DFT results

rev-vdW-DF2 predicts that CH3OH* → CH2OH* + H* on Ru(0001) precovered with 0.6 cymene nm⁻² (1.59 nm² cell, cymene: p-cymene) (remark: this method missed its lab check on clean surfaces' barriers; the clean surface's cell may differ in width) has a difference in gas-referenced transition-state energy between the covered and clean surfaces (covered − clean) of 0.09 eV.